Simulation summary

formula & space group & case & method & result \\
\hline
ZnMnF4 & Pnc2 & - & r2SCAN+U and HSE06 & frequency of the highest polar LO mode 513 cm^-1 \\
Ti6Ba2O11N2 & #8 & negative charge carriers (e⁻) & r2SCAN with spin–orbit coupling & (PF/τ)_max (300 K) 6.3 ×10¹⁰ W/(m K² s); (PF/τ)_max (600 K) 11 ×10¹⁰ W/(m K² s); (PF/τ)_max (900 K) 17 ×10¹⁰ W/(m K² s) \\
NiSrP2O7 & #14 & - & r2SCAN+U & maximum phonon frequency 1200 cm^-1; maximum ωLO(Γ) 1200 cm^-1; mean phonon frequency 480 cm^-1; Debye temperature from the mean phonon frequency 920 K; largest gap in the vibrational density of states (VDOS) 168 cm^-1; zero-point energy 89.2 meV atom⁻¹ \\
Sn3AuBa & #107 & - & r2SCAN meta-GGA & energy of the highest-frequency phonon mode 20 meV \\